DFT results

According to DFT-LDA, the point defect I_S (site 1 of 6) in Zn₇CdS₆Se₂ (Cm, monoclinic) (1-in-12 replacement) has a calculated gap between the highest occupied and lowest unoccupied levels of 0.000 eV.
At the r²SCAN level, a neutral Mg vacancy (site 2 of 2) in Mg2Cd3Te5 (Cm) (30-atom cell) shows a mean outward NN displacement Δr around the defect of -0.178 angstrom and a largest displacement of a host atom of 0.229 angstrom.